First-principles data

harmonic transition-state theory on rev-vdW-DF2 run on loss of H from cyclo[C(C(C)(CH2))CCHC(CH3)(O)CHCH]* to the surface, giving cyclo[C(C(C)(CH2))CCC(CH3)(O)CHCH]* + H*, on Ru(10-11) (remark: this method missed its lab check on barriers) finished: 200 °C forward rate constant, log10(k/s⁻¹) = 8.2, 300 °C forward rate constant, log10(k/s⁻¹) = 9.1, 400 °C forward rate constant, log10(k/s⁻¹) = 9.8, base-10 logarithm of the per-site reverse rate constant in s⁻¹ at 300 °C and unit coverages = 7.0
harmonic transition-state theory on r2SCAN+rVV10//rev-vdW-DF2 run on reaction Ni(Cp)* → Ni* + (Cp)* on Al/Ni-terminated NiAl(110) precovered with 12.8 Al per nm², supercell area of 0.94 nm² (remark: the same calculation in rev-vdW-DF2 missed its lab check on clean surfaces' barriers; the barrier may be too high, as the path starts above the reactants' lowest state; the saddle is mainly another motion than the bond's breaking) finished: 200 °C forward rate constant, log10(k/s⁻¹) = 0.2, 300 °C forward rate constant, log10(k/s⁻¹) = 2.5, 400 °C forward rate constant, log10(k/s⁻¹) = 4.1
harmonic transition-state theory on r2SCAN+rVV10//rev-vdW-DF2 run on the reaction TiI4* + SiH3* → TiI3* + SiH3I* on Si-terminated C49-TiSi2(021) (axes a < c < b) (remark: the same calculation in rev-vdW-DF2 missed its lab check on barriers; the surface itself rearranges; further bonds break past the saddle) finished: lg(kf/s⁻¹) at 200 °C, site-normalised, unit coverages = -3.7, lg(kf/s⁻¹) at 300 °C, site-normalised, unit coverages = -0.9, lg(kf/s⁻¹) at 400 °C, site-normalised, unit coverages = 1.0, base-10 logarithm of the per-site reverse rate constant in s⁻¹ at 300 °C and unit coverages = 8.2
harmonic transition-state theory on optB88-vdW//rev-vdW-DF2 run on C2* → 2 C* on the Al-terminated Al3Ta(110) surface (remark: the same calculation in rev-vdW-DF2 missed its lab check on barriers; a much lower path may exist) finished: 200 °C forward rate constant, log10(k/s⁻¹) = -10.1, 300 °C forward rate constant, log10(k/s⁻¹) = -6.0, 400 °C forward rate constant, log10(k/s⁻¹) = -3.1, base-10 logarithm of the per-site reverse rate constant in s⁻¹ at 300 °C and unit coverages = 4.1
harmonic transition-state theory on rev-vdW-DF2 run on reaction cyclo[C(CH2CH3)CH2CH2CHCH]* → EtCpH* + H* on Ni-terminated δ-Ni2Si(100) (axes b < a < c), EtCpH: 1-ethylcyclopentadiene (remark: this method missed its lab check on barriers) finished: 200 °C forward rate constant, log10(k/s⁻¹) = 11.5, 300 °C forward rate constant, log10(k/s⁻¹) = 11.7, 400 °C forward rate constant, log10(k/s⁻¹) = 11.8, base-10 logarithm of the per-site reverse rate constant in s⁻¹ at 300 °C and unit coverages = 8.5
harmonic transition-state theory on optB88-vdW//rev-vdW-DF2 run on SiHF2(ads) → SiF2(ads) + H(ads) on Si-terminated tetragonal WSi2(112) (remark: the same calculation in rev-vdW-DF2 missed its lab check on barriers) finished: 200 °C forward rate constant, log10(k/s⁻¹) = 5.4, 300 °C forward rate constant, log10(k/s⁻¹) = 6.5, 400 °C forward rate constant, log10(k/s⁻¹) = 7.3, base-10 logarithm of the per-site reverse rate constant in s⁻¹ at 300 °C and unit coverages = 5.3
harmonic transition-state theory on r2SCAN+rVV10//rev-vdW-DF2 run on loss of the CH3CH(CH2)CH3 ligand from adsorbed Al(CH3CH(CH2)CH3)(Cp) to form surface-bound Al(Cp) and CH3CH(CH2)CH3 species on Al/Sc-terminated Al3Sc(111) (remark: the same calculation in rev-vdW-DF2 missed its lab check on barriers) finished: 200 °C forward rate constant, log10(k/s⁻¹) = 5.7, 300 °C forward rate constant, log10(k/s⁻¹) = 6.9, 400 °C forward rate constant, log10(k/s⁻¹) = 7.8, base-10 logarithm of the per-site reverse rate constant in s⁻¹ at 300 °C and unit coverages = 4.9
harmonic transition-state theory on rev-vdW-DF2 run on bond scission of adsorbed MoOCl that gives MoO* and Cl* on molybdenum (321) (remark: this method missed its lab check on barriers) finished: 200 °C forward rate constant, log10(k/s⁻¹) = 11.3, 300 °C forward rate constant, log10(k/s⁻¹) = 11.5, 400 °C forward rate constant, log10(k/s⁻¹) = 11.7, base-10 logarithm of the per-site reverse rate constant in s⁻¹ at 300 °C and unit coverages = 7.8
harmonic transition-state theory on r2SCAN+rVV10//rev-vdW-DF2 run on formation of CH3* and NH2* from CH3NH2* on the Mo/N-terminated (001) facet of β-phase Mo2N (remark: the same calculation in rev-vdW-DF2 missed its lab check on barriers) finished: 200 °C forward rate constant, log10(k/s⁻¹) = -9.0, 300 °C forward rate constant, log10(k/s⁻¹) = -5.1, 400 °C forward rate constant, log10(k/s⁻¹) = -2.3, base-10 logarithm of the per-site reverse rate constant in s⁻¹ at 300 °C and unit coverages = -10.9, log10 of the reactive uptake coefficient per gas-surface collision at T = 300 °C = -8.8
harmonic transition-state theory on rev-vdW-DF2 run on splitting of CH2OH* into CH2* and OH* on the Al3Ti(110) surface with aluminum as the outermost layer (remark: this method missed its lab check on barriers) finished: 200 °C forward rate constant, log10(k/s⁻¹) = 7.5, 300 °C forward rate constant, log10(k/s⁻¹) = 8.4, 400 °C forward rate constant, log10(k/s⁻¹) = 9.1, base-10 logarithm of the per-site reverse rate constant in s⁻¹ at 300 °C and unit coverages = -5.1
harmonic transition-state theory on rev-vdW-DF2 run on the reaction AlF3* → AlF2* + F* on W(110) (remark: this method missed its lab check on barriers) finished: 200 °C forward rate constant, log10(k/s⁻¹) = 6.5, 300 °C forward rate constant, log10(k/s⁻¹) = 7.6, 400 °C forward rate constant, log10(k/s⁻¹) = 8.4, base-10 logarithm of the per-site reverse rate constant in s⁻¹ at 300 °C and unit coverages = 11.0, log10 of the reactive uptake coefficient per gas-surface collision at T = 300 °C = 0.0
harmonic transition-state theory on optB88-vdW//rev-vdW-DF2 run on reaction Al(N(CH3)2)(Me-amd)* → Al(Me-amd)* + N(CH3)2* on Al-terminated θ-CuAl2(001), Me-amd: N,N'-dimethylacetamidinate (remark: the same calculation in rev-vdW-DF2 missed its lab check on barriers) finished: 200 °C forward rate constant, log10(k/s⁻¹) = 6.0, 300 °C forward rate constant, log10(k/s⁻¹) = 7.3, 400 °C forward rate constant, log10(k/s⁻¹) = 8.2, base-10 logarithm of the per-site reverse rate constant in s⁻¹ at 300 °C and unit coverages = 7.6
harmonic transition-state theory on rev-vdW-DF2 run on the reaction Ir(acac)(CO)2* → Ir(CH3C(O)CC(CH3)O)(CO)2* + H* on Ir(111) precovered with 5.6 CO per nm², 1.61 nm² cell, acac: acetylacetonate (remark: this method missed its lab check on clean surfaces' barriers) finished: 200 °C forward rate constant, log10(k/s⁻¹) = 2.1, 300 °C forward rate constant, log10(k/s⁻¹) = 3.9, 400 °C forward rate constant, log10(k/s⁻¹) = 5.2, base-10 logarithm of the per-site reverse rate constant in s⁻¹ at 300 °C and unit coverages = -0.8, log10 of the reactive sticking probability at 300 °C, assuming no blocking by the layer = 0.0
harmonic transition-state theory on RPBE//rev-vdW-DF2 run on the reaction CH3CH2CH2CH* → CH3CH2CH2C* + H* on Rh(211) finished: 200 °C forward rate constant, log10(k/s⁻¹) = 10.5, 300 °C forward rate constant, log10(k/s⁻¹) = 10.8, 400 °C forward rate constant, log10(k/s⁻¹) = 11.1, base-10 logarithm of the per-site reverse rate constant in s⁻¹ at 300 °C and unit coverages = 8.6
harmonic transition-state theory on r2SCAN+rVV10//rev-vdW-DF2 run on the reaction Si2H6* + Cl* → SiH3SiH2* + HCl* on Ru/Si-terminated CsCl-type RuSi(110) (remark: the same calculation in rev-vdW-DF2 missed its lab check on barriers; an adsorbate has partly split) finished: lg(kf/s⁻¹) at 200 °C, site-normalised, unit coverages = 4.1, lg(kf/s⁻¹) at 300 °C, site-normalised, unit coverages = 5.8, lg(kf/s⁻¹) at 400 °C, site-normalised, unit coverages = 6.8
harmonic transition-state theory on RPBE//rev-vdW-DF2 run on reaction cyclo[C(CH2CH3)CH2CH2CHCH]* → EtCpH* + H* on Al/Co-terminated CoAl(110), EtCpH: 1-ethylcyclopentadiene finished: 200 °C forward rate constant, log10(k/s⁻¹) = 7.4, 300 °C forward rate constant, log10(k/s⁻¹) = 8.3, 400 °C forward rate constant, log10(k/s⁻¹) = 9.0, base-10 logarithm of the per-site reverse rate constant in s⁻¹ at 300 °C and unit coverages = 3.2
harmonic transition-state theory on optB88-vdW//rev-vdW-DF2 run on the reaction MoOCl3* → MoCl3* + O* on Si-terminated hexagonal MoSi2(10-11) (remark: the same calculation in rev-vdW-DF2 missed its lab check on barriers; the surface itself rearranges) finished: 200 °C forward rate constant, log10(k/s⁻¹) = 4.1, 300 °C forward rate constant, log10(k/s⁻¹) = 5.6, 400 °C forward rate constant, log10(k/s⁻¹) = 6.6, base-10 logarithm of the per-site reverse rate constant in s⁻¹ at 300 °C and unit coverages = 4.5, log10 of the reactive uptake coefficient per gas-surface collision at T = 300 °C = 0.0
harmonic transition-state theory on r2SCAN+rVV10//rev-vdW-DF2 run on surface reaction SiH2F* → SiHF* + H* on the Si-terminated PtSi(011) surface (axes b < a < c) (remark: the same calculation in rev-vdW-DF2 missed its lab check on barriers) finished: 200 °C forward rate constant, log10(k/s⁻¹) = 7.0, 300 °C forward rate constant, log10(k/s⁻¹) = 7.8, 400 °C forward rate constant, log10(k/s⁻¹) = 8.4, base-10 logarithm of the per-site reverse rate constant in s⁻¹ at 300 °C and unit coverages = 5.0
harmonic transition-state theory on r2SCAN+rVV10//rev-vdW-DF2 run on reaction CO* → C* + O* on N-terminated ε-TaN(10-11) (remark: the same calculation in rev-vdW-DF2 missed its lab check on barriers) finished: 200 °C forward rate constant, log10(k/s⁻¹) = 6.2, 300 °C forward rate constant, log10(k/s⁻¹) = 7.4, 400 °C forward rate constant, log10(k/s⁻¹) = 8.2, base-10 logarithm of the per-site reverse rate constant in s⁻¹ at 300 °C and unit coverages = -5.5, log10 of the reactive uptake coefficient per gas-surface collision at T = 300 °C = 0.0
harmonic transition-state theory on r2SCAN+rVV10//rev-vdW-DF2 run on the reaction CCCC* → 2 C2* on Al/Rh-terminated RhAl(110) (remark: the same calculation in rev-vdW-DF2 missed its lab check on barriers) finished: 200 °C forward rate constant, log10(k/s⁻¹) = -0.6, 300 °C forward rate constant, log10(k/s⁻¹) = 1.7, 400 °C forward rate constant, log10(k/s⁻¹) = 3.4, base-10 logarithm of the per-site reverse rate constant in s⁻¹ at 300 °C and unit coverages = -3.8
harmonic transition-state theory on r2SCAN+rVV10//rev-vdW-DF2 run on reaction Ru(Me-amd)2* + H* → Ru(Me-amd)* + HMe-amd* on Al-terminated RuAl(100), HMe-amd: N,N'-dimethylacetamidine, Me-amd: N,N'-dimethylacetamidinate (remark: the same calculation in rev-vdW-DF2 missed its lab check on barriers; only an estimate, as no saddle converged) finished: lg(kf/s⁻¹) at 200 °C, site-normalised, unit coverages = -8.2, lg(kf/s⁻¹) at 300 °C, site-normalised, unit coverages = -4.3, lg(kf/s⁻¹) at 400 °C, site-normalised, unit coverages = -1.6, base-10 logarithm of the per-site reverse rate constant in s⁻¹ at 300 °C and unit coverages = 3.1
harmonic transition-state theory on rev-vdW-DF2 run on *NH2 + *O → *NH + *OH on Cu(111) (remark: this method missed its lab check on barriers) finished: lg(kf/s⁻¹) at 200 °C, site-normalised, unit coverages = 6.7, lg(kf/s⁻¹) at 300 °C, site-normalised, unit coverages = 7.8, lg(kf/s⁻¹) at 400 °C, site-normalised, unit coverages = 8.5, base-10 logarithm of the per-site reverse rate constant in s⁻¹ at 300 °C and unit coverages = 6.0
harmonic transition-state theory on RPBE//rev-vdW-DF2 run on CH3OH(ads) → CH2OH(ads) + H(ads) on Si-terminated Mo3Si(110) (remark: the barrier may be too low, as DFT didn't follow the whole path) finished: 200 °C forward rate constant, log10(k/s⁻¹) = 0.0, 300 °C forward rate constant, log10(k/s⁻¹) = 2.2, 400 °C forward rate constant, log10(k/s⁻¹) = 3.7, base-10 logarithm of the per-site reverse rate constant in s⁻¹ at 300 °C and unit coverages = 6.7, log10 of the reactive uptake coefficient per gas-surface collision at T = 300 °C = -13.5
harmonic transition-state theory on RPBE//rev-vdW-DF2 run on cleavage of the Ni–CH3C(O)CHC(CH2)O bond in Ni(CH3C(O)CHC(CH2)O)(acac)* to form Ni(acac)* and CH3C(O)CHC(CH2)O* on Ni/Si-terminated NiSi(111), acac: acetylacetonate (remark: close to its periodic image, so may depend on the cell's size; the surface itself rearranges; the barrier may be too low, as DFT didn't follow the whole path) finished: 200 °C forward rate constant, log10(k/s⁻¹) = 8.0, 300 °C forward rate constant, log10(k/s⁻¹) = 8.8, 400 °C forward rate constant, log10(k/s⁻¹) = 9.4